## VTiCN [R3m, no. 160], at a pressure of 7.5 GPa
PET-OMat-S (machine-learned potential) results
atomic volume: 9.1 A^3/atom